| Compound | Symmetry | Case | Functional | E_form at the VBM (q = -4) [eV] | E_form at the VBM (q = -5) [eV] |
|---|---|---|---|---|---|
| Bi4Ta2O11 | P-1 | Ta vacancy, site 2i at 0.41 0.2 0.69, in the growth that favours it most | r2SCAN with HSE06 band edges | 11.42 | 12.36 |